{"compound": "c-Si", "system": "Ge(Si)–Cuᵢ complex, N↑ − N↓ equivalent to 0 μB at q = +1 and 1 μB at q = 0", "method": "HSE06", "remark": "depends on the cell's size; such values missed their lab check", "relaxation energy (charge +1, from the geometry of charge 0) [eV]": 0.01, "Huang Rhys factor (charge +1, from the geometry of charge 0)": 0.23, "effective phonon energy (charge +1, along the +1/0 configuration coordinate) [meV]": 35, "relaxation energy (charge 0, from the geometry of charge +1) [eV]": 0.01, "Huang Rhys factor (charge 0, from the geometry of charge +1)": 0.23, "effective phonon energy (charge 0, along the +1/0 configuration coordinate) [meV]": 34}
{"compound": "amorphous ternary oxide containing gallium and zinc in a mole ratio of 2 to 1", "system": "O atom (bonded to 2 Ga and 1 Zn at 1.82 to 1.97 Å) (the higher in coupling of 2 such), defect-free, melt-quenched sample 8", "method": "r2SCAN with semicore states", "remark": "such values missed their lab check; a learned potential made the glass", "quadrupole coupling C_Q of ¹⁷O [MHz]": 5.96}
{"compound": "zinc-blende GaP", "space_group": "F-43m, No. 216", "system": "V(P)–Hᵢ complex, charge +1, spin 1/2, about Cs symmetry, nucleus: Ga with 4 P at 2.36 to 2.38 Å, 3.87 Å from the atom with the most spin, mean of 2 alike", "method": "r2SCAN on HSE06 geometries", "remark": "this charge is never the stable one; the isotropic part lacks core polarization; in a test radical the isotropic part was over 25% off the all-electron value", "isotropic ⁶⁹Ga hyperfine coupling a [MHz]": 73.0, "axial ⁶⁹Ga hyperfine coupling b (A∥ = a + 2b) [MHz]": 3.73}
{"compound": "Si3N4 on the polar faces of Al0.25Ga0.75N", "system": "N atom (bonded to 2 Si at 1.73 to 1.76 Å and 1 Al at 1.95 Å; 0.0 Å from the defect's centre; 1.1 Å into the amorphous Si3N4 from the interface at the metal face (0001) of Al0.25Ga0.75N) at an N dangling bond (backed by two Si and one Al) (charge 0; spin moment 1 μB; 1.1 Å into the amorphous Si3N4 from the interface at the metal face (0001) of Al0.25Ga0.75N) in a stack", "method": "HSE06 ΔSCF", "remark": "atoms' shifts narrowly missed their lab check; one small model of the interface; the mean of any spin-split line; the carrier is trapped on other atoms nearby; includes this model's interface dipole", "core-level N 1s binding-energy shift (relative to the mean line inside the Al0.25Ga0.75N without the defect) [eV]": -0.56}